{"compound": "rhombohedral SrSc2SnO6", "space_group": "R32, rhombohedral", "method": "DFT (PBEsol)", "ρ_calc [g/cm3]": 5.117, "average distance from each atom to its closest neighbor [Å]": 2.030, "lattice constant a [Å]": 5.611, "lattice constant c [Å]": 14.01, "average distance from the Sn site to its 3 nearest neighbors [Å]": 1.986}
{"compound": "zincblende gallium nitride", "method": "DFT (PBEsol)", "ρ_calc [g/cm3]": 6.109, "average distance from each atom to its closest neighbor [Å]": 1.948, "lattice constant a [Å]": 4.499, "average distance from the Ga site to its 4 nearest neighbors [Å]": 1.948, "experimental value": "density = 6.095 g/cm³ (zincblende), a = 4.52 Å (β)"}
{"compound": "B2 NiSi", "space_group": "Pm-3m", "method": "DFT (PBE)", "ρ_calc [g/cm3]": 6.305, "average distance from each atom to its closest neighbor [Å]": 2.458, "lattice constant a [Å]": 2.838, "average distance from the Ni site to its 8 nearest neighbors [Å]": 2.458, "experimental value": "NiSi (orthorhombic, Pnma): density = 5.92 g/cm³ (theoretical density)"}
{"compound": "rocksalt platinum hydride", "method": "DFT (PBEsol)", "ρ_calc [g/cm3]": 18.28, "average distance from each atom to its closest neighbor [Å]": 2.073, "lattice constant a [Å]": 4.146, "average distance from the Pt site to its 6 nearest neighbors [Å]": 2.073}
{"compound": "orthorhombic NbWCAs", "space_group": "Pmma, orthorhombic", "method": "DFT (r2SCAN)", "ρ_calc [g/cm3]": 10.56, "average distance from each atom to its closest neighbor [Å]": 2.267, "lattice constant a [Å]": 5.483, "cell length b [Å]": 3.208, "lattice constant c [Å]": 6.502, "average distance from the As site to its 6 nearest neighbors [Å]": 2.742}
{"compound": "cubic ordered Cs0.25K0.75", "space_group": "Fm-3m, cubic", "method": "DFT (PBE)", "ρ_calc [g/cm3]": 1.285}
{"compound": "tetragonal LiScRu2O6", "space_group": "I-42m, tetragonal", "method": "DFT (PBEsol)", "ρ_calc [g/cm3]": 5.439, "average distance from each atom to its closest neighbor [Å]": 1.986, "lattice constant a [Å]": 5.402, "lattice constant c [Å]": 7.324, "average distance from the Li site to its 20 nearest neighbors [Å]": 2.927}
{"compound": "rhombohedral ordered AlP0.5As0.25Sb0.25", "space_group": "R3m, rhombohedral", "method": "DFT (PBE)", "ρ_calc [g/cm3]": 3.218, "average distance from each atom to its closest neighbor [Å]": 2.439, "lattice constant a [Å]": 4.054, "lattice constant c [Å]": 39.87, "average distance from the Al site to its 4 nearest neighbors [Å]": 2.489}
{"compound": "tetragonal YSi2NbO8", "space_group": "I-4m2, tetragonal", "method": "DFT (PBEsol)", "ρ_calc [g/cm3]": 4.598, "average distance from each atom to its closest neighbor [Å]": 1.722, "lattice constant a [Å]": 6.669, "lattice constant c [Å]": 5.943, "average distance from the Y site to its 8 nearest neighbors [Å]": 2.277}
{"compound": "orthorhombic Pd3Sn", "space_group": "Pmmn, orthorhombic", "method": "DFT (PBEsol)", "ρ_calc [g/cm3]": 11.60, "average distance from each atom to its closest neighbor [Å]": 2.773, "lattice constant a [Å]": 4.590, "cell length b [Å]": 5.715, "lattice constant c [Å]": 4.779, "average distance from the Pd site to its 12 nearest neighbors [Å]": 2.812}
{"compound": "tetragonal CuSnO2", "space_group": "P4mm, tetragonal", "method": "PBE+D3(BJ)", "ρ_calc [g/cm3]": 5.815, "average distance from each atom to its closest neighbor [Å]": 2.032, "lattice constant a [Å]": 3.847, "lattice constant c [Å]": 4.134, "average distance from the Cu site to its 4 nearest neighbors [Å]": 1.955}
{"compound": "rhombohedral Ru2CoPtSi8", "space_group": "R3m, rhombohedral", "method": "DFT (PBEsol)", "ρ_calc [g/cm3]": 6.528, "average distance from each atom to its closest neighbor [Å]": 2.372, "lattice constant a [Å]": 3.801, "lattice constant c [Å]": 41.52, "average distance from the Pt site to its 8 nearest neighbors [Å]": 2.497}
{"compound": "wurtzite zinc sulphide", "method": "DFT (PBEsol)", "ρ_calc [g/cm3]": 4.206, "average distance from each atom to its closest neighbor [Å]": 2.319, "lattice constant a [Å]": 3.783, "lattice constant c [Å]": 6.208, "average distance from the Zn site to its 4 nearest neighbors [Å]": 2.320, "experimental value": "density = 4.09 g/cm³ (wurtzite 2H, X-ray density), a = 3.811, c = 6.234 Å (wurtzite, artificial material, X-ray diffraction)"}
{"compound": "matlockite-type PbFBr", "method": "DFT (r2SCAN)", "remark": "doubtful", "ρ_calc [g/cm3]": 7.546, "lattice constant a [Å]": 4.181, "lattice constant c [Å]": 7.707, "average distance from the Br site to its 13 nearest neighbors [Å]": 3.466, "experimental value": "a = 4.188, c = 7.605 Å (tetragonal)"}
{"compound": "trigonal PbSiP2", "space_group": "P3m1, trigonal", "method": "DFT (PBEsol)", "ρ_calc [g/cm3]": 4.720, "average distance from each atom to its closest neighbor [Å]": 2.352, "lattice constant a [Å]": 3.724, "lattice constant c [Å]": 8.708, "mean first-shell distance ⟨R⟩ for the P site [Å]": 2.315}
{"compound": "hexagonal ScB5N6", "space_group": "P-6m2, hexagonal", "method": "PBE+D3(BJ)", "ρ_calc [g/cm3]": 2.487, "average distance from each atom to its closest neighbor [Å]": 1.587, "lattice constant a [Å]": 2.748, "lattice constant c [Å]": 18.69, "average distance from the Sc site to its 3 nearest neighbors [Å]": 1.586}
{"compound": "tetragonal K2PdH4", "space_group": "I4/mmm, tetragonal", "method": "DFT (PBEsol)", "ρ_calc [g/cm3]": 2.461, "average distance from each atom to its closest neighbor [Å]": 2.019, "lattice constant a [Å]": 3.757, "lattice constant c [Å]": 18.04, "mean first-shell distance ⟨R⟩ for the H site [Å]": 1.811}
{"compound": "hexagonal Pt2Zn3", "space_group": "P63/mmc, hexagonal", "method": "DFT (PBEsol)", "ρ_calc [g/cm3]": 11.62, "average distance from each atom to its closest neighbor [Å]": 2.535, "lattice constant a [Å]": 3.931, "lattice constant c [Å]": 12.52, "mean first-shell distance ⟨R⟩ for the Zn site [Å]": 2.768}
{"compound": "tetragonal CsGaCuAs2", "space_group": "P-4m2, tetragonal", "method": "DFT-LDA", "ρ_calc [g/cm3]": 5.314, "average distance from each atom to its closest neighbor [Å]": 2.658, "lattice constant a [Å]": 3.872, "lattice constant c [Å]": 8.671, "average distance from the Cs site to its 4 nearest neighbors [Å]": 3.402}
{"compound": "trigonal ordered ZnS0.25Se0.5Te0.25", "space_group": "P3m1, trigonal", "method": "DFT (PBE)", "ρ_calc [g/cm3]": 4.973, "average distance from each atom to its closest neighbor [Å]": 2.463, "lattice constant a [Å]": 4.082, "lattice constant c [Å]": 13.40, "average distance from the Zn site to its 4 nearest neighbors [Å]": 2.507}
{"compound": "orthorhombic Co2PtNi", "space_group": "Pmmm, orthorhombic", "method": "DFT (PBE)", "ρ_calc [g/cm3]": 12.58, "average distance from each atom to its closest neighbor [Å]": 2.466, "lattice constant a [Å]": 2.613, "cell length b [Å]": 3.643, "lattice constant c [Å]": 5.153, "average distance from the Pt site to its 12 nearest neighbors [Å]": 2.623}
{"compound": "rhombohedral tungsten dioxide", "space_group": "R3m, rhombohedral", "method": "rev-vdW-DF2", "ρ_calc [g/cm3]": 10.33, "average distance from each atom to its closest neighbor [Å]": 2.051, "lattice constant a [Å]": 2.832, "lattice constant c [Å]": 14.99, "average distance from the O site to its 3 nearest neighbors [Å]": 2.051, "experimental value": "WO2 (monoclinic, P21/c): density = 10.8 g/cm³ (298 K)"}
{"compound": "rhombohedral Mg2SnHfO6", "space_group": "R3, rhombohedral", "method": "DFT (PBEsol)", "ρ_calc [g/cm3]": 6.431, "average distance from each atom to its closest neighbor [Å]": 2.040, "lattice constant a [Å]": 5.286, "lattice constant c [Å]": 14.14, "average distance from the Hf site to its 6 nearest neighbors [Å]": 2.101}
{"compound": "tetragonal cesium sodium lanthanum chloride", "space_group": "P4/mmm, tetragonal", "system": "P4/mmm ordered phase, 33% dissimilar pairs", "method": "DFT (r2SCAN)", "ρ_calc [g/cm3]": 3.058, "average distance from each atom to its closest neighbor [Å]": 2.906, "experimental value": "Cs2NaLaCl6 (elpasolite, Fm-3m): density = 3.26 g/cm³ (single crystal, Ce-doped)"}